Calculated properties

Task: estimate the DFT (r2SCAN) result for an O2_i molecule in a-In-Ga-Zn-O at an In:Ga:Zn atomic ratio of 3:1:2 (at a site beside a void where it rests at charge 0 as a triplet O2 molecule, O–Zn bonds of 2.27 Å and 2.13 Å, Fermi level at the conduction band minimum, against O2 gas) (remark: a learned potential made the glass; not checked against measurements, and a related check on crystals missed; without dispersion; one site in one model; in a larger cell the conduction band may take its electrons; includes a lasting rearrangement of the glass).
Answer: formation energy (charge -2) 0.17 eV

Q: What does r2SCAN ΔSCF on r2SCAN+rVV10 geometries give for a C atom (bonded to 3 H and C) of intact adsorbed RuCpEt(CO)2 on hydroxylated monoclinic ZrO2(-111), with 4.5 bridging OH per nm² (coverage 0.75 per nm²) (remark: its lab check passed, but had no case like this)?
A: The core-level C 1s binding energy (from the vacuum level of the adsorbate-free surface, calibrated to one measured line) is 289.84 eV.

Task: estimate the DFT (r2SCAN) result for an H atom (neighbours Zn at 1.62 Å (which has 3 O), Zn at 1.70 Å (3 O); nearest O at 2.59 and 2.84 Å) at an O vacancy holding one H (charge 0; as H on metal; the missing O was bonded to 1 Ga and 2 Zn; nearest metals Zn at 1.6 Å, Ga at 1.9 Å, Zn at 1.9 Å, Ga at 3.3 Å and Ga at 3.4 Å) in amorphous Ga-Zn oxide (Ga:Zn = 1:1) (remark: not checked against measurements; a learned potential made the glass; this form is never the stable one in HSE06).
Answer: isotropic ¹H hyperfine coupling 168 MHz, principal ¹H hyperfine value (smallest in size) 165 MHz, principal ¹H hyperfine value (middle in size) 166 MHz and principal ¹H hyperfine value (largest in size) 174 MHz

Q: What does r2SCAN on HSE06 geometries give for a F–Nb defect pair (F_O–Nb_Hf) in m-HfO2 (charge +1, spin 1/2, on the O site with 3 Hf at a mean 2.08 Å, about C1 symmetry, nucleus: O with 1 Nb at 2.08 Å and 3 Hf at 2.17 to 2.28 Å, 2.08 Å from the atom with the most spin)?
A: The quadrupole coupling eQVzz/h of ¹⁷O is -1.60 MHz and the net spin on the atom (in its Voronoi cell) is 0.032 electrons.